First-principles data

At the DFT-PBEsol level, ZrTaRu2 (P4/mmm) shows a lowest optical phonon at the zone centre (negative if imaginary) of 103.9 cm⁻¹. At the M06 level, ordered InP0.75As0.25 (P3m1) shows a computed band gap of 1.3 eV. According to RPA@r²SCAN, LiO (P-6m2) (remark: doubtful: it includes the strain energy of another functional's geometry) has an energy relative to the C2/m structure of 4.60 meV/atom. According to DFT-HSE06, MnSn4 (Im-3m) has a computed band gap of 0.0 eV.